a-InGaZnO4 obtained at a quenching rate of 270 K ps⁻¹, Ga atom (neighbours O at 1.87, 1.87 and 1.87 Å; H at 1.53 Å; nearest metal Zn at 3.02 Å; 1.53 Å from the defect) at an O vacancy holding one H (charge +1; as H on metal; the missing O was bonded to 1 In and 3 Zn; nearest metals Zn at 1.9 Å, Zn at 2.3 Å, In at 2.6 Å, Zn at 2.9 Å and Ga at 3.2 Å) by r²SCAN (remark: not checked against measurements; a learned potential made the glass; includes a lasting rearrangement of the glass; without the cell's charged background, about 0.2 eV higher per unit of positive charge; with the core hole its sign may differ) -> Ga 1s binding energy shift without final-state effects, relative to the Ga average in the defect-free film -0.63 eV, initial-state gallium 1s core-electron binding energy minus that of the same atom without the defect -1.00 eV